## H3O⁺-assisted cleavage of the In–N bond by HF in water for the In(OH)F(H2O)-NHIn(OH)2(H2O) cluster model of InN, 3 additional explicit water molecules, 1 M preassociated etchant, incoming ligand binds to the metal first
LC-ωPBE-D3(BJ)/SMD//B3LYP-D4 results
remark: this method missed its lab check; the change with temperature is unreliable; the metal has fewer neighbors than in many solids, so may react far more easily than its film; the metal may hold too few waters; ωB97M-V's barriers on metals are below measured ones; forms with a further bridge, which can be much lower, were left out
base-10 logarithm of the per-bond Eyring rate in s⁻¹ at 80 °C and a pre-associated etchant concentration of 1 mol L⁻¹: 0.5

## aqueous oxidation of the Si-C bond of Si(OSiH3)3-CH3 (a cluster model of a low-k organosilicate) by HO2⁻, stepwise oxidation mechanism, 3 additional explicit waters, etchant concentration 1 mol/L
ωB97M-V/C-PCM//B3LYP-D4 results
remark: this method missed its lab check; the change with temperature is unreliable; probably too high, as this functional overestimates saddles with a long O-O bond
log10(k_Eyring/s⁻¹) per bond at 80 °C with 1 mol/L etchant: -5.9

## aqueous reaction of water with the InN model cluster InCl2(H2O)-NH2 that breaks the In–N bond, +3 explicit H2O, pure H2O, hydrolysis
ωB97M-V/C-PCM//B3LYP-D4 results
remark: this method missed its lab check; the change with temperature is unreliable; the metal has fewer neighbors than in many solids, so may react far more easily than its film; the metal may hold too few waters; ωB97M-V's barriers on metals are below measured ones
log10(k_Eyring/s⁻¹) per bond at 80 °C in pure water: 4.5
log10(k_Eyring/s⁻¹) per bond at 160 °C in pure water: 6.0

## F⁻-promoted hydrolytic cleavage of the Si–N bond of Si(NHSiH3)2(OH)-NHSiH3 (a cluster representing silicon nitride) in water, with 3 extra explicit water molecules and 1 M etchant, via an associative route
PBE0-D3(BJ)/SMD//B3LYP-D4 results
remark: this method missed its lab check; the change with temperature is unreliable; ωB97M-V's Si-N barriers are far below those from measured etch rates
log10(k_Eyring/s⁻¹) per bond at 80 °C with 1 mol/L etchant: -2.5

## cleavage of the Si–N bond of Si(OH)2-NH in cyclic Si(OH)2NH(SiH2NH)3, a cluster model for silicon nitride, by aqueous OH⁻, with 3 extra explicit water molecules and 1 M etchant, via an associative route
PBE0-D3(BJ)/SMD//B3LYP-D4 results
remark: this method missed its lab check; the change with temperature is unreliable; ωB97M-V's Si-N barriers are far below those from measured etch rates
log10(k_Eyring/s⁻¹) per bond at 80 °C with 1 mol/L etchant: 1.9

## the aqueous oxidation of the Si-Si bond of Si(SiH3)(NH2)(OH)-SiH3 (a cluster model of silicon with nitrogen) by peracetic acid, 3 further explicit waters, etchant at 1 mol/L, multistep oxidation
PBE0-D3(BJ)/SMD//B3LYP-D4 results
remark: this method missed its lab check; the change with temperature is unreliable
log10(k_Eyring/s⁻¹) per bond at 80 °C with 1 mol/L etchant: 5.1

## aqueous-phase reaction of Si(OH)2F-OH with HF and H3O⁺ that breaks the Si–O bond, 3 additional explicit water molecules, 1 M preassociated etchant, associative pathway
DLPNO-CCSD(T)/CBS//B3LYP-D4 plus ωB97M-V/SMD solvation results
remark: this method missed its lab check; the change with temperature is unreliable
base-10 logarithm of the per-bond Eyring rate in s⁻¹ at 80 °C and a pre-associated etchant concentration of 1 mol L⁻¹: 3.5

## cleavage of the Si–O bond in Si(CH3)(OH)2-OSiH3, a molecular model of low-k organosilicate glass, by the OH⁻ ion in water, with 3 extra explicit water molecules and 1 M etchant, via an associative route
r2SCAN-D4/SMD//B3LYP-D4 results
remark: this method missed its lab check; the change with temperature is unreliable
log10(k_Eyring/s⁻¹) per bond at 80 °C with 1 mol/L etchant: 3.2

## Si-Si bond-breaking attack of OH⁻(aq) on the Si(SiH3)(OH)2-SiH3 cluster model of silicon, with 3 extra explicit water molecules and 1 M etchant, via an associative route
PBE0-D3(BJ)/SMD//B3LYP-D4 results
remark: this method missed its lab check; the change with temperature is unreliable
log10(k_Eyring/s⁻¹) per bond at 80 °C with 1 mol/L etchant: 4.8

## the aqueous cleavage of the Si-Si bond of Si(OSiH3)(SiH3)(OH)-SiH3 (a cluster model of silicon with oxygen) by OH⁻, 3 further explicit waters, etchant at 1 mol/L, associative path
LC-ωPBE-D3(BJ)/SMD//B3LYP-D4 results
remark: this method missed its lab check; the change with temperature is unreliable
log10(k_Eyring/s⁻¹) per bond at 80 °C with 1 mol/L etchant: 4.6

## the aqueous cleavage of the Si-N bond of SiF3-N(SiH3)2 (a cluster model of silicon nitride) by water (helped by H3PO4), 3 further explicit waters, etchant at 1 mol/L, associative path
ωB97M-V/C-PCM//B3LYP-D4 results
remark: this method missed its lab check; the change with temperature is unreliable; a lower path may exist; ωB97M-V's Si-N barriers are far below those from measured etch rates
log10(k_Eyring/s⁻¹) per bond at 80 °C with 1 mol/L etchant: 4.2
log10(k_Eyring/s⁻¹) per bond at 160 °C with 1 mol/L etchant: 3.6

## aqueous cleavage of the Si-Si bond of Si(OH)-Si under the dimer of a nine-atom cage cut from Si(100) and capped with H (a cluster model of silicon) by HF, with 3 extra explicit water molecules and 1 M etchant, via an associative route
LC-ωPBE-D3(BJ)/SMD//B3LYP-D4 results
remark: this method missed its lab check; the change with temperature is unreliable
log10(k_Eyring/s⁻¹) per bond at 80 °C with 1 mol/L etchant: -2.5

## GeH2(GeH3)–OH + HCl reaction in water (Ge–O cleavage, cluster model of Ge), 3 additional explicit water molecules, 1 M preassociated etchant, associative pathway
PBE0-D3(BJ)/SMD//B3LYP-D4 results
remark: this method missed its lab check; the change with temperature is unreliable
base-10 logarithm of the per-bond Eyring rate in s⁻¹ at 80 °C and a pre-associated etchant concentration of 1 mol L⁻¹: 7.8

## splitting of Si(CH3)2(OH)–OH (a cluster mimicking low-k organosilica) at the Si–O bond by HF under aqueous conditions, with 3 extra explicit water molecules and 1 M etchant, via an associative route
r2SCAN-D4/SMD//B3LYP-D4 results
remark: this method missed its lab check; the change with temperature is unreliable
log10(k_Eyring/s⁻¹) per bond at 80 °C with 1 mol/L etchant: -0.1

## Si–N bond cleavage in Si(NH2)2F-NHSiH3 (silicon nitride cluster model) via acid hydrolysis with aqueous H3O⁺, 1 further explicit water, etchant at 1 mol/L, associative path
PBE0-D3(BJ)/SMD//B3LYP-D4 results
remark: this method missed its lab check; the change with temperature is unreliable; probably overstates the barrier, as another protonated group would leave first; with so few waters the separated reactants lie too high, so the etchant seems too reactive; ωB97M-V's Si-N barriers are far below those from measured etch rates
log10(k_Eyring/s⁻¹) per bond at 80 °C with 1 mol/L etchant: 2.0
log10(k_Eyring/s⁻¹) per bond at 160 °C with 1 mol/L etchant: 3.8

## attack of OH⁻ on Si(CH3)3-OSi(OH)3 (a cluster representing a silylated oxide or low-κ dielectric film) that breaks the Si–O bond in water, with 3 extra explicit water molecules and 1 M etchant, via an associative route
LC-ωPBE-D3(BJ)/SMD//B3LYP-D4 results
remark: this method missed its lab check; the change with temperature is unreliable
log10(k_Eyring/s⁻¹) per bond at 80 °C with 1 mol/L etchant: -0.6